{"formula": "Mo6NbS8", "sg": "#148", "case": "double counting: fixed, bands: pbesol, kelvin: 600", "xc": "PBEsol+DMFT at 600 K with a fixed double counting, paramagnetic", "paramagnetic DMFT band gap [eV]": 0.0, "m*/m_DFT from DMFT": 2.75, "DMFT electronic specific heat coefficient per formula unit [mJ/(mol K²)]": 52.6, "largest persistent on-site moment along one axis in the paramagnetic DMFT solution [Bohr magnetons]": 1.49, "largest single-axis instantaneous local moment from dynamical mean-field theory [Bohr magnetons]": 2.10, "measured": "Mo6NbS8 (Chevrel phase, R-3): band gap 0 eV (a metal, no gap)"}
{"formula": "GePtY", "sg": "#62", "xc": "DFT (r2SCAN)", "G-modulus [GPa]": 61, "Young's modulus [GPa]": 158}
{"formula": "AlLaMgTb", "sg": "#216", "xc": "DFT (r2SCAN)", "B_0 [GPa]": 49}
{"formula": "Mn4Nb3Sb4Zr", "sg": "#215", "xc": "DFT-PBEsol", "B_0 [GPa]": 147}
{"formula": "CuGe2Sb2", "sg": "#164", "xc": "r2SCAN+rVV10", "atomic volume [Å³/atom]": 23.0}
{"formula": "Al4Fe16Ge3O32", "sg": "#1", "xc": "hybrid DFT (HSE06)", "remark": "the magnetic order is undecided", "magnetic moment per atom [Bohr magnetons per atom]": 1.13}
{"formula": "AgCuO2Pd", "sg": "#3", "xc": "DFT (r2SCAN)", "density [g/cc]": 8.09, "ΔE vs. competing phases [meV atom⁻¹]": 27, "cohesive energy [eV per atom]": 3.85, "electronic density of states at the Fermi level N(E_F) [per eV per atom]": 0.09}
{"formula": "AgGaO2Sn", "sg": "#29", "xc": "r2SCAN+rVV10", "density [g/cc]": 7.45, "ΔE vs. competing phases [meV atom⁻¹]": 53, "cohesive energy [eV per atom]": 4.39, "electronic density of states at the Fermi level N(E_F) [per eV per atom]": 0.08}
{"formula": "GeNb7", "sg": "#63", "xc": "DFT (r2SCAN)", "magnetic moment per atom [Bohr magnetons per atom]": 0.00}
{"formula": "Cu2La3O7", "sg": "#63", "xc": "r2SCAN+U", "calculated band gap E_g [eV]": 0.90}
{"formula": "Al12La5", "sg": "#119", "xc": "DFT (r2SCAN)", "E_f [eV per atom]": -0.49}
{"formula": "Hf3N5Sc", "sg": "#63", "xc": "r2SCAN+rVV10", "magnetic moment per atom [Bohr magnetons per atom]": 0.00}
{"formula": "In2MgNa4S8Ti", "sg": "#12", "xc": "GW (G0W0@r2SCAN)", "calculated band gap E_g [eV]": 2.26}
{"formula": "SrFe2SiO5", "sg": "P-1", "xc": "r2SCAN+U", "calculated band gap E_g [eV]": 1.31}
{"formula": "Cu2O4SnZn", "sg": "#12", "xc": "r2SCAN+rVV10", "atomic volume [Å³/atom]": 12.3}
{"formula": "CaMgTe2", "sg": "#166", "xc": "AFQMC on cohesion (with the RPA's size correction)", "auxiliary-field QMC cohesive energy E_coh [eV per atom]": 3.49, "proportion of the cohesion energy arising from correlation effects [%]": 35}
{"formula": "FeMn6", "sg": "#148", "xc": "DFT (r2SCAN)", "atomic volume [Å³/atom]": 13.8}
{"formula": "CrSi2", "sg": "I4/mmm", "case": "(110) surface, no spin", "xc": "DFT (r2SCAN)", "work function Φ [eV]": 4.16, "measured": "CrSi2 (P6222): work function 3.7 eV"}
{"formula": "N5NbNiTi2", "sg": "#2", "xc": "DFT (r2SCAN)", "density [g/cc]": 5.46, "ΔE vs. competing phases [meV atom⁻¹]": 122, "cohesive energy [eV per atom]": 6.02}
{"formula": "Zn3WO5", "sg": "P-62c", "xc": "DFT (r2SCAN)", "E_f [eV per atom]": -1.59}
{"formula": "CoGa4Al", "sg": "I4/mcm", "case": "(100) surface, no spin", "xc": "DFT (r2SCAN)", "specific surface energy [J/m²]": 1.06}
{"formula": "AgF5Fe", "sg": "#15", "xc": "HSE06 fit to orders, Monte Carlo", "remark": "classical, and 601 K with the quantum factor", "T_N (HSE06, fit to magnetic configurations) [K]": 310}
{"formula": "rock salt PbSe", "sg": "#225", "case": "(100) surface", "xc": "DFT (r2SCAN)", "specific surface energy [J/m²]": 0.25}
{"formula": "FeO2Tl", "sg": "#4", "xc": "r2SCAN+U", "maximum local magnetic moment [Bohr magnetons]": 3.69, "saturation magnetisation μ_0M_s [T]": 0.00, "energetic preference for ferromagnetism over the lowest-lying alternative ordering [meV per magnetic atom]": -273}